Simulation summary

| compound | symmetry | theory | remark | result |
|---|---|---|---|---|
| Fr₂BaP₂O₆ | R3̄m | r²SCAN shifted to the HSE06 gap | - | direct absorption onset at α = 1 μm⁻¹ 6.27 eV; computed absorption onset energy minus bandgap 0.60 eV; direct absorption onset at α = 10 μm⁻¹ 6.78 eV; α_dir(589 nm) 0.00 per μm; maximum theoretical PV efficiency for a 0.5-micrometer-thick absorber (direct absorption only) 0.0 % |
| FrCoBr₃ | P6₃/mmc | r²SCAN+U+rVV10 shifted to the HSE06 gap | - | static index of refraction (electronic only) 1.87; electronic contribution to the dielectric constant 3.49; real part of the complex refractive index at 589 nm 1.91; long-wavelength refractive-index anisotropy 0.028; birefringence value (Δn) at λ = 589 nm 0.032; Abbe's number 30 |
| Co₅Ru | Cm | DFT (r2SCAN) | - | number of 3d electrons per cobalt atom in filled states 7.7; occupied Co 3d band center relative to the Fermi level -2.68 eV; number of 4d electrons per ruthenium atom in filled states 7.4; occupied Ru 4d band center relative to the Fermi level -3.12 eV |
| Mg7InGa5 | Imm2 | DFT (r2SCAN) | - | principal component of the electric field gradient at the indium site -6.32 ×10²¹ V/m²; asymmetry parameter of the electric field gradient at In 0.43; In quadrupolar coupling magnitude 118 MHz; highest ν_NQR(In) 19.4 MHz |
| Na₂DyTmS₄ | P2/m | DFT (r2SCAN) | 4f levels left out | computed VBM–CBM gap 2.69 eV |
| LaMgPt | P2₁/m | DFT (r2SCAN) | - | product of resistivity and electron mean free path along the least favourable axis 40.6 ×10⁻¹⁶ Ω m² |
| cascandite (CaScSi₃O₈(OH)) | - | DFT (r2SCAN) | - | formation enthalpy -3.07 eV/atom |
| ScZnGe | P6₃/mmc | DFT (r2SCAN) | - | product of resistivity and electron mean free path along the least favourable axis 68.5 ×10⁻¹⁶ Ω m² |
| Sc3Mg4Ag | P4/mmm | DFT (r2SCAN) | - | formation enthalpy -0.07 eV/atom |
| Cs₂PuI₅Cl | I4mm | r²SCAN+rVV10 | - | in-plane (ab) hole effective mass 1.6 m_0; m_h* along c 0.96 m_0 |
| KBeCl₃ | C2/m | r²SCAN+rVV10 | - | NN Be–Cl separation 1.98 Å; NN K–Cl separation 3.21 Å |
| Ni₂PtSn₆ | P3̄1m | DFT (r2SCAN) | - | formation enthalpy -0.12 eV/atom |
| Cs₃CaV₂O₈ | C2/m | DFT (r2SCAN) | - | computed VBM–CBM gap 0.00 eV |
| V4Ru5Pd | P4/mmm | r²SCAN with spin–orbit coupling | - | magnetocrystalline anisotropy K 0.011 MJ/m³; magnetocrystalline anisotropy (MCA) 0.0047 meV per magnetic atom; μ₀M_spin 0.08 T |
| Ba₂Sr₆IrPd | Fm3̄m | DFT (r2SCAN) | - | mean Ba Bader volume 59.0 Å³; mean Sr Bader volume 32.1 Å³; mean Ir Bader volume 69.2 Å³; mean Pd Bader volume 62.9 Å³ |
| ScPtCu | Cmcm | DFT (r2SCAN) | - | hyperbolic window width 0.00 eV; ⟨ε_2^inter⟩ (800–2500 nm) 45 |
| C₄H₆O₂S₄ | P1̄ | r²SCAN+rVV10 | - | formation enthalpy -0.28 eV/atom |
| Sc₃Cu₈ | C2/m | DFT (r2SCAN) | - | unscreened free-electron (Drude) plasma energy 4.02 eV; minimum unscreened ħω_p over polarizations 2.89 eV; energy of the lowest plasmon mode 12.79 eV; LSPR quality factor −ε′/ε″ (λ = 633 nm) 0.21; total solar absorptance of an opaque surface 42 %; visible light transmission (VLT) through a 10 nm film 33 % |
| YMg₂Cu₉ | P6₃/mmc | DFT (r2SCAN) | - | real part of the dielectric function at 633 nm -13; dielectric loss factor ε″ at 633 nm wavelength 8.4 |
| Na(H₂SO₄)₃(HSO₄) | P1 | r²SCAN+rVV10 | - | electron effective mass m* along a direction tilted 12° from the reciprocal axis b* 0.54 m_0; electron effective mass along a direction 14° from [100] 0.57 m_0; conduction-band effective mass at 13° from the c axis 0.59 m_0 |
| Pd3Ag2Au | P21/m | DFT (r2SCAN) | - | number of 4d electrons per palladium atom in filled states 9.4; occupied Pd 4d band center relative to the Fermi level -2.01 eV; number of 4d electrons per silver atom in filled states 9.8; occupied Ag 4d band center relative to the Fermi level -4.24 eV; number of 5d electrons per gold atom in filled states 9.7; occupied Au 5d band center relative to the Fermi level -3.99 eV |
| Ba6Re2ON6 | R-3 | DFT (r2SCAN) | - | number of electrons per f.u. not assigned to any atom 0.31 |
| CsHg₂Cl₅ | P2₁/m | r²SCAN+rVV10 | - | formation enthalpy -1.26 eV/atom |
| Mg₃PuN₄ | P2/c | DFT (r2SCAN) | - | density-of-states mass of conduction electrons 3.1 m_0; N_c at 300 K 1.4e+20 per cm³; energy separation to the next conduction band of the same spin 0.06 eV; effective mass of holes 4.9 m_0; hole density-of-states effective mass 6.6 m_0; valence-band effective DOS at 300 K 4.2e+20 per cm³ |
| KLaTiO4 | P4/nmm | DFT (r2SCAN) | - | incompressibility 103 GPa |
| NaCrV₂O₇ | C2 | r²SCAN+U shifted to the HSE06 gap | - | static index of refraction (electronic only) 2.11; electronic contribution to the dielectric constant 4.44; real part of the complex refractive index at 589 nm 2.19; long-wavelength refractive-index anisotropy 0.095; birefringence value (Δn) at λ = 589 nm 0.098; Abbe's number 18 |
| Sr₂Ni₃F₁₀ | C2/m | hybrid DFT (HSE06) | - | magnitude of the largest Ni magnetic moment within atomic spheres 1.75 μB |
| SrPdPtSn | R3m | DFT (r2SCAN) | - | Drude plasma frequency 5.83 eV; r.m.s. Fermi speed 8.46 ×10⁵ m/s; resistivity–mean free path product (ρλ) 13.0 ×10⁻¹⁶ Ω m²; lowest free-carrier plasma energy 2.62 eV; plasma frequency along the direction where it is highest 6.90 eV; product of resistivity and electron mean free path along the most favourable axis 9.51 ×10⁻¹⁶ Ω m² |
| C4H6N2O6 | P-1 | r²SCAN+rVV10 | - | shear modulus 8.9 GPa; Young's modulus 23.4 GPa; negative ratio of transverse to axial strain 0.31; calculated density 1.90 g cm⁻³; bulk modulus −V(∂P/∂V) 17.2 GPa; Ranganathan–Ostoja-Starzewski anisotropy index 6.0 |
| Cs₄CdNi₃F₁₂ | R3̄m | r²SCAN+U | - | magnetic moment per atom 0.00 μ_B/atom |
| C₁₃H₁₀N₂O₄ | P2₁ | r²SCAN+rVV10 shifted to the HSE06 gap | - | static index of refraction (electronic only) 1.80; electronic contribution to the dielectric constant 3.25; real part of the complex refractive index at 589 nm 1.86; long-wavelength refractive-index anisotropy 0.111; birefringence value (Δn) at λ = 589 nm 0.129; Abbe's number 19 |
| BaAu₄As₂ | C2/m | r²SCAN+rVV10 | - | product of resistivity and electron mean free path along the least favourable axis 115 ×10⁻¹⁶ Ω m² |